Computed values

Calculations on tetrakis(ethylmethylamido)hafnium adsorbed on a full inhibitor layer of trimethoxy(propyl)silane (bound by Si(nPr)(OMe)3 + H* → SiC5H13O2* + CH4O; 2.5 per nm²), less one molecule per cell, on a-HfO2 (6.7 OH/nm²) (supercell area of 1.19 nm²) with r2SCAN+rVV10 (remark: not checked against measurements; crowded by its periodic images; one patch of a glass that a learned potential made) yield an adsorption energy for molecular (undissociated) adsorption, negative if favourable of -0.99 eV. Calculations on ScRu2 in P63/mmc with r2SCAN meta-GGA (remark: not checked against measurements) yield a PDOS_Sc-s(EF)/ΣPDOS(EF) of 2 %, a Sc d-orbital share of the PDOS at EF of 14 %, a PDOS_Ru-s(EF)/ΣPDOS(EF) of 3 %, a Ru p-state weight in the summed PDOS at EF of 2 % and a Ru d-orbital share of the PDOS at EF of 79 %. Calculations on an In atom (bonded to 6 O and 1 H; to 6 O without the defect; 2.01 Å from the defect) at interstitial H (charge -1; as H on metal; nearest metals Ga at 1.9 Å, In at 2.0 Å, Zn at 2.5 Å, In at 3.0 Å and In at 3.1 Å) in amorphous In-Ga-Zn oxide (In:Ga:Zn = 2:1:1) with LAK on r2SCAN geometries (remark: such values missed their lab check, which had only other elements; a learned potential made the glass; usually not the lowest form at this charge) yield a ¹¹⁵In nuclear quadrupole coupling constant (C_Q) of 123 MHz. With HSE06 hybrid DFT, we obtain for a vacancy of P beside a vacancy of P across the layer in free-standing monolayer phosphorene (remark: depends on the cell's size; not checked against measurements) a formation energy when neutral (from black P) of 2.39 eV and a formation energy when neutral (with P from the monolayer itself) of 2.41 eV. With HSE06 on r2SCAN geometries, we obtain for an In atom (bonded to 5 O; 3.56 Å from the defect) at interstitial H (charge -1; as H on metal; nearest metals Zn at 1.6 Å, Zn at 1.7 Å, Zn at 2.7 Å, Zn at 2.7 Å and Zn at 2.8 Å) in amorphous indium zinc oxide with an atomic In:Zn ratio of 1:5 (remark: such values missed their lab check, which had only other elements; a learned potential made the glass; usually not the lowest form at this charge) a ¹¹⁵In nuclear quadrupole coupling constant (C_Q) of 134 MHz. Calculations on the reaction HfCp(NMe2)3 → C11H22HfN3* + H* (by C-H scission; HfCp(NMe2)3 = (cyclopentadienyl)tris(dimethylamido)hafnium) at a full inhibitor layer of acetylacetone (enol) (bound by Hacac → C5H7O2* + ½ H2; 2.5 per nm²), less one molecule per cell, on clean (0001) facet of Ru (1.57 nm² supercell, gas pressure 10 Pa) with transition-state theory on r2SCAN+rVV10 (remark: not checked against measurements; assumes that the H is carried off; with estimated vibrations) yield a log10(r_net / s⁻¹) per site at 150 °C, competing reactions neglected of 1.4, a log10(r_net / s⁻¹) per site at 250 °C, competing reactions neglected of -0.2 and a log10(r_net / s⁻¹) per site at 350 °C, competing reactions neglected of -1.3. Calculations on Al(C2H5)Cl2(ads) → AlCl2(ads) + C2H5(ads) on mixed-terminated (Al/Ir) IrAl(110) with harmonic transition-state theory on optB88-vdW//rev-vdW-DF2 (remark: the same calculation in rev-vdW-DF2 missed its lab check on barriers; an earlier saddle may be higher) yield a lg(k_fwd/s⁻¹) at 200 °C of 9.8, a lg(k_fwd/s⁻¹) at 300 °C of 10.2, a lg(k_fwd/s⁻¹) at 400 °C of 10.5, a log10 of the reverse rate constant in s⁻¹ at 300 °C, per site at unit coverages of 8.1 and a reactive sticking coefficient at 300 °C (log10) of 0.0. With RPBE, we obtain for the Σ3 (552)/(112)[1-10] asymmetric tilt grain boundary in bcc Nb (remark: not checked against measurements) a work of separation of 3.20 J m-2. Calculations on polar orthorhombic (Pca21) ZrO2 with Ce on 6.25% of the cation sites ((001) film at -3% biaxial strain, one quasi-random Zr30Ce2O64 cell, uniform polarization reversal through the tetragonal structure) with DFT (PBEsol) (remark: not checked against measurements) yield a polarization reversal barrier of 31.0 meV per formula unit, an energy of the switched state referenced to the as-built state, dopants staying on the same sites of 2.7 meV per formula unit and a spontaneous polarisation along c, taken as half the switched charge of 60.5 μC/cm2. With HSE06 on r2SCAN geometries, we obtain for Cu_i at the (11-20) prismatic stacking fault (PSF) in hexagonal ZnO in P63mc (1/2[1-101] shift, net charge +1 in units of the elementary charge) (remark: not checked against measurements) a segregation energy for the most stable site in the planar fault, with negative values meaning binding of -1.595 eV. With PBEsol at r2SCAN's lattice, we obtain for a tin–hydrogen defect pair (Sn_Ge–H_i) in zinc-blende Si0.5Ge0.5 (an ordered alloy, charge -1, C3v symmetry, local vibrational mode: the highest of 4, mainly a stretch of Si-H) (remark: the cell may be too small; rough, as the stretch pulls hard on its neighbours) a harmonic mode frequency ω (64-site supercell, Brillouin zone sampled at one point) of 1387 cm⁻¹. With scalar-relativistic PBE0, we obtain for a free pair of neutral sulfur and copper atoms (lowest electronic state found, relative to the separated-atom limit) (remark: not checked against measurements) an interaction energy at a separation of 1.1 Å of 35.67 eV, an interaction energy at a separation of 1.2 Å of 21.77 eV, an interaction energy at a separation of 1.3 Å of 12.64 eV, an interaction energy at a separation of 1.4 Å of 6.595 eV, an interaction energy at a separation of 1.5 Å of 2.652 eV and an interaction energy at a separation of 1.6 Å of 0.147 eV.